Simulation summary

NbPI in P3m1, No. 156 by MS2 → calculated electronic band gap 0.00 eV
γ-TiCu in P4/nmm, at 15 GPa by LDA → calculated electronic band gap 0.00 eV
wurtzite aluminum arsenide in P6$_{3}$mc, No. 186 by PBEsol → transverse sound velocity v$_{t}$ of the polycrystalline aggregate 3.239 km/s, Debye temperature (elastic) 378.3 K; vs experimental value: AlAs (sphalerite, F-43m): Debye temperature 400 K
tetragonal cesium tin iodide by PBE → hole effective mass (harmonic mean over directions) 0.094 m_0
FeCo$_{3}$ in Pm$\bar{3}$m, No. 221 by EAM (force field) → minimum optical phonon frequency ω$_{min}$ at the Γ point (imaginary modes negative) 201.6 cm⁻¹
Al$_{5}$Y$_{3}$N$_{8}$ in Cm, No. 8 by HSE06@PBE → calculated lowest direct band-gap energy E$_{dir}$ 3.667 eV
MoHfN$_{2}$ in P$\bar{3}$m1, No. 164 by PBE (remark: doubtful) → average Hf-site bond length (6 nearest neighbors) 2.272 Å
Mo$_{2}$W in P$\bar{3}$m1, No. 164, -0.5% isotropic strain within the (0001) plane by PBEsol → V/N 15.4 Å³/atom
K2PdC2 in P-3m1 by PBE (remark: doubtful) → hole effective mass (harmonic mean over directions) 0.750 m_0
HfN (hafnium nitride) in Fm$\bar{3}$m, No. 225, keeping the NbN lattice by LDA → N(E) within ~0.2 eV of E$_{F}$ 0.272 states/eV per atom, average v$_{F}$ 11.92 10⁵ m/s
MnCd$_{2}$S$_{3}$ in Imm2, No. 44 by PBEsol → maximum atom-resolved spin moment 4.110 μ_B
Sn$_{2}$LaKO$_{6}$ in P4/mmm, No. 123 by PBE → average electron effective mass 0.21 m_0